TcBr2 in C2/m was studied in r²SCAN+rVV10, where its bandgap pressure coefficient αP equals 6.7 meV/GPa, its calculated V(dE_g/dV) equals -0.11 eV, its calculated rate of change of the minimum vertical gap with the natural logarithm of volume equals 1.16 eV and its bulk modulus equals 16.9 GPa. Within DFT (r2SCAN), Fe3Ir3Si2 in #160 is found to have an average Bader volume of Fe of 9.7 Å³, an average Bader volume of Ir of 17.6 Å³ and an average Bader volume of Si of 10.1 Å³. Cs2O2 in #71 was studied in r²SCAN+rVV10, where its zz component of the Cs electric-field-gradient tensor in its principal axis system equals 1.36 ×10²¹ V/m², its Cs quadrupolar asymmetry parameter ηQ equals 0.21, its absolute value of eQV_zz/h at the cesium nucleus equals 0.113 MHz, its position of the highest-frequency peak in the cesium NQR spectrum equals 0.024 MHz, its zz component of the O electric-field-gradient tensor in its principal axis system equals 29.1 ×10²¹ V/m² and its O quadrupolar asymmetry parameter ηQ equals 0.06. Within hybrid DFT (HSE06), LiTiV2O6 in #1 is found to have a calculated min. direct gap of 2.27 eV.